DFT results

Formula; Space group; Case; Functional; Remark; Result
Ru_W + H adatom pair in a suspended 2H-WS2 monolayer; -; -; HSE; not checked against measurements; E_b (neutral pair from neutral constituents, energy released on pairing) 1.73 eV
PdAl; P2_13, no. 198; aluminum self-interstitial (Al(i)); RPBE; "not checked against measurements; its lowest form is Al on Pd's site plus Pd interstitial"; E_b (Al on Pd's site and Pd interstitial, energy released on pairing) 1.13 eV